Simulation summary

beta-SiC, interstitial Ti atom, defect charge +4, conc. 1E20 cm-3, temp. 300 K, relaxation-time approx., w/o free-carrier scattering by r2SCAN + T-matrix and Boltzmann transport (remark: this method missed its lab check on dopants that give free carriers; the defect's scattering is probably a little low; may not be converged in the phonon mesh) -> phonon frequency (below which 50% of the heat is carried) 2.1 THz, phonon mean free path (below which 50% of the heat is carried) 2600 nm
cubic BN (#216), B-site Ni, RTA at 300 K, 1×10^20 uncharged defects per cm³, each with 3 unpaired electrons by PBEsol (partly with r2SCAN force constants) + T-matrix and Boltzmann transport (remark: the same calculation in r2SCAN missed its lab check; leaves out scattering by the defect's spin or reorientation; from a small supercell, whose images affect the defect strongly) -> phonon frequency (below which 50% of the heat is carried) 11 THz, phonon mean free path (below which 50% of the heat is carried) 94 nm
diamond (C), Fe on a lattice site, charge state 0, defect concentration 1×10²⁰ cm⁻³, T = 300 K, within the RTA by HSE06 (partly with r2SCAN force constants) + T-matrix and Boltzmann transport (remark: the same calculation in r2SCAN missed its lab check; from a small supercell, whose images affect the defect strongly) -> phonon frequency (below which 50% of the heat is carried) 5.5 THz, phonon mean free path (below which 50% of the heat is carried) 1200 nm
GaN, Ga-site Fe, RTA at 300 K, 1×10^20 uncharged defects per cm³, each with 5 unpaired electrons by r2SCAN + T-matrix and Boltzmann transport (remark: this method missed its lab check; leaves out scattering by the defect's spin or reorientation) -> phonon frequency (below which 50% of the heat is carried) 3.2 THz, phonon mean free path (below which 50% of the heat is carried) 390 nm
Si, interstitial Ag atom, defect charge +1, conc. 1E20 cm-3, temp. 300 K, relaxation-time approx., w/o free-carrier scattering by r2SCAN + T-matrix and Boltzmann transport (remark: this method missed its lab check on dopants that give free carriers) -> phonon frequency (below which 50% of the heat is carried) 3.0 THz, phonon mean free path (below which 50% of the heat is carried) 130 nm
zinc-blende GaP (F-43m), As on Ga's site, neutral, 1e20 defects/cm³, 300 K, relaxation-time approximation by PBEsol (partly with r2SCAN force constants) + T-matrix and Boltzmann transport (remark: the same calculation in r2SCAN missed its lab check; from a small supercell, whose images affect the defect strongly; the force constants are rough) -> phonon frequency (below which 50% of the heat is carried) 2.1 THz, phonon mean free path (below which 50% of the heat is carried) 120 nm
β-Si3N4, Si-site Y, defect charge -1, conc. 1E20 cm-3, temp. 300 K, relaxation-time approx., w/o free-carrier scattering by HSE06 (partly with r2SCAN force constants) + T-matrix and Boltzmann transport (remark: the same calculation in r2SCAN missed its lab check on dopants that give free carriers; the defect's scattering is probably a little low; this method makes the pure crystal's conductivity far too high) -> phonon frequency (below which 50% of the heat is carried) 4.1 THz, phonon mean free path (below which 50% of the heat is carried) 55 nm
zinc-blende GaAs (F-43m), interstitial H, charge -1, no free-carrier scattering, 1e20 defects/cm³, 300 K, relaxation-time approximation by HSE06 (partly with r2SCAN force constants) + T-matrix and Boltzmann transport (remark: the same calculation in r2SCAN missed its lab check on dopants that give free carriers; the defect's scattering is probably a little low; from a small supercell, whose images affect the defect strongly) -> phonon frequency (below which 50% of the heat is carried) 1.3 THz, phonon mean free path (below which 50% of the heat is carried) 250 nm
AlN, Al-site Zr, defect charge +1, conc. 1E20 cm-3, temp. 300 K, relaxation-time approx., w/o free-carrier scattering by HSE06 (partly with r2SCAN force constants) + T-matrix and Boltzmann transport (remark: the same calculation in r2SCAN missed its lab check on dopants that give free carriers; the defect's scattering is probably a little low) -> phonon frequency (below which 50% of the heat is carried) 5.0 THz, phonon mean free path (below which 50% of the heat is carried) 99 nm
InP, In-site Ru, defect charge +1, conc. 1E20 cm-3, temp. 300 K, relaxation-time approx., w/o free-carrier scattering by r2SCAN + T-matrix and Boltzmann transport (remark: this method missed its lab check on dopants that give free carriers; the defect's scattering is probably a little low) -> phonon frequency (below which 50% of the heat is carried) 1.3 THz, phonon mean free path (below which 50% of the heat is carried) 650 nm
InN, In-site Sn, defect charge +1, conc. 1E20 cm-3, temp. 300 K, relaxation-time approx., w/o free-carrier scattering by HSE06 (partly with r2SCAN force constants) + T-matrix and Boltzmann transport (remark: the same calculation in r2SCAN missed its lab check on dopants that give free carriers; the defect's scattering is probably a little low) -> phonon frequency (below which 50% of the heat is carried) 2.3 THz, phonon mean free path (below which 50% of the heat is carried) 250 nm
c-In2O3, In-site Er, 1×10²⁰ cm⁻³ of neutral defects at In(C2) sites, BTE-RTA at 300 K by HSE06 (partly with r2SCAN force constants) + T-matrix and Boltzmann transport (remark: the same calculation in r2SCAN missed its lab check) -> phonon frequency (below which 50% of the heat is carried) 1.5 THz, phonon mean free path (below which 50% of the heat is carried) 120 nm
alpha-Ga2O3, Ga-site C, charge state +1, off-center C, free-carrier scattering neglected, defect concentration 1×10²⁰ cm⁻³, 300 K, RTA by HSE06 (partly with r2SCAN force constants) + T-matrix and Boltzmann transport (remark: the same calculation in r2SCAN missed its lab check on dopants that give free carriers; the defect's scattering is probably a little low) -> phonon frequency (below which 50% of the heat is carried) 2.4 THz, phonon mean free path (below which 50% of the heat is carried) 51 nm
InAs, In-site Mg, defect charge -1, conc. 1E20 cm-3, temp. 300 K, relaxation-time approx., w/o free-carrier scattering by HSE06 (partly with r2SCAN force constants) + T-matrix and Boltzmann transport (remark: the same calculation in r2SCAN missed its lab check on dopants that give free carriers; the defect's scattering is probably a little low; the change in the bonds probably reaches beyond the atoms calculated) -> phonon frequency (below which 50% of the heat is carried) 1.0 THz, phonon mean free path (below which 50% of the heat is carried) 420 nm
cubic BAs (#216), B-site P, defect charge +1, spin moment 1 μB, 1×10²⁰ defects per cm³, 300 K, BTE-RTA, phonon-electron scattering not included by PBEsol (partly with r2SCAN force constants) + T-matrix and Boltzmann transport (remark: the same calculation in r2SCAN missed its lab check on dopants that give free carriers; leaves out scattering by the defect's spin or reorientation; rough, as its electronic state depends on the k-points) -> phonon frequency (below which 50% of the heat is carried) 4.3 THz, phonon mean free path (below which 50% of the heat is carried) 190 nm
ZnInGaO4 (R3m), Na on Ga's site, ordered model, charge -2, no free-carrier scattering, 1e20 defects/cm³, 300 K, relaxation-time approximation by HSE06 (partly with r2SCAN force constants) + T-matrix and Boltzmann transport (remark: the same calculation in r2SCAN missed its lab check on dopants that give free carriers; the defect's scattering is probably a little low; the real, disordered material conducts heat much less well) -> phonon frequency (below which 50% of the heat is carried) 1.6 THz, phonon mean free path (below which 50% of the heat is carried) 200 nm
MgO, Mg-site B, charge state -1, off-center B, free-carrier scattering neglected, defect concentration 1×10²⁰ cm⁻³, 300 K, RTA by r2SCAN + T-matrix and Boltzmann transport (remark: this method missed its lab check on dopants that give free carriers; the defect's scattering is probably a little low) -> phonon frequency (below which 50% of the heat is carried) 5.9 THz, phonon mean free path (below which 50% of the heat is carried) 23 nm
cubic BP, P-site O, charge state -1, off-center O, free-carrier scattering neglected, defect concentration 1×10²⁰ cm⁻³, 300 K, RTA by HSE06 (partly with r2SCAN force constants) + T-matrix and Boltzmann transport (remark: the same calculation in r2SCAN missed its lab check on dopants that give free carriers; from a small supercell, whose images affect the defect strongly) -> phonon frequency (below which 50% of the heat is carried) 2.7 THz, phonon mean free path (below which 50% of the heat is carried) 860 nm
α-Al2O3, Al-site Be, charge state +3, off-center Be, free-carrier scattering neglected, defect concentration 1×10²⁰ cm⁻³, 300 K, RTA by PBEsol (partly with r2SCAN force constants) + T-matrix and Boltzmann transport (remark: the same calculation in r2SCAN missed its lab check on dopants that give free carriers; the defect's scattering is probably a little low) -> phonon frequency (below which 50% of the heat is carried) 3.8 THz, phonon mean free path (below which 50% of the heat is carried) 50 nm
Ge, interstitial C atom, defect charge +1, spin moment 1 μB, 1×10²⁰ defects per cm³, 300 K, BTE-RTA, phonon-electron scattering not included by r2SCAN + T-matrix and Boltzmann transport (remark: this method missed its lab check on dopants that give free carriers; leaves out scattering by the defect's spin or reorientation; rough, as its electronic state depends on the k-points) -> phonon frequency (below which 50% of the heat is carried) 1.0 THz, phonon mean free path (below which 50% of the heat is carried) 610 nm
monoclinic HfO2, Hf-site Zr, charge state 0, defect concentration 1×10²⁰ cm⁻³, T = 300 K, within the RTA by r2SCAN + T-matrix and Boltzmann transport (remark: this method missed its lab check; the host's anharmonic force constants fit less well than usual) -> phonon frequency (below which 50% of the heat is carried) 2.3 THz, phonon mean free path (below which 50% of the heat is carried) 42 nm
zinc-blende GeSi (#216), Ge-site In, ordered host, 1×10²⁰ defects per cm³ in charge state -1, at 300 K, within the RTA, excluding free-carrier scattering by HSE06 (partly with r2SCAN force constants) + T-matrix and Boltzmann transport (remark: the same calculation in r2SCAN missed its lab check on dopants that give free carriers; the real, disordered material conducts heat much less well) -> phonon frequency (below which 50% of the heat is carried) 1.6 THz, phonon mean free path (below which 50% of the heat is carried) 880 nm
rutile SnO2 (#136), O-site N, defect charge -1, conc. 1E20 cm-3, temp. 300 K, relaxation-time approx., w/o free-carrier scattering by r2SCAN + T-matrix and Boltzmann transport (remark: this method missed its lab check on dopants that give free carriers; the defect's scattering is probably a little low) -> phonon frequency (below which 50% of the heat is carried) 3.0 THz, phonon mean free path (below which 50% of the heat is carried) 81 nm
zinc-blende GaSb (F-43m), Zn on Ga's site, charge -1, no free-carrier scattering, 1e20 defects/cm³, 300 K, relaxation-time approximation by HSE06 (partly with r2SCAN force constants) + T-matrix and Boltzmann transport (remark: the same calculation in r2SCAN missed its lab check on dopants that give free carriers; the defect's scattering is probably a little low) -> phonon frequency (below which 50% of the heat is carried) 1.2 THz, phonon mean free path (below which 50% of the heat is carried) 630 nm